We ran PBE on LiZrNbAu (No. 25) (remark: without LO-TO splitting) and found that its top zone-centre optical mode is 463 cm^-1.